compound & system & functional & remark & energy released on binding a free H atom, with the defect in charge state +3 both before and after [eV] & energy released on binding a free H atom, with the defect in charge state +2 both before and after [eV] & H binding energy E$_b$ (vs. free atom, E$_F$ at the bixbyite In$_2$O$_3$ VBM, positive = bound) [eV] & energy gain on capture of a neutral H atom from vacuum (Fermi level at the gap centre of In$_2$O$_3$ in the bixbyite structure, positive if exothermic) [eV] & H removal energy referenced to the free atom at E$_F$ = E$_v$ + E$_g$ of bixbyite In$_2$O$_3$ (positive if bound) [eV] \\
\hline
near-interface W_In after H addition in a stack of amorphous Al$_2$O$_3$ on (001)-oriented bixbyite In$_2$O$_3$ & 0.9 Å from interface 1, on the bixbyite In$_2$O$_3$ side & HISS & one site in one model; the passivant doesn't stay bonded at the defect; its depth differs with its charge; not checked against measurements & 3.16 & 1.40 & 5.86 & 4.09 & 2.42 \\